Simulation summary

* Zr<sub>2</sub>GeSiO<sub>8</sub> (No. 12): HSE06 hybrid DFT calculated direct gap E<sub>g</sub>,dir 2.977 eV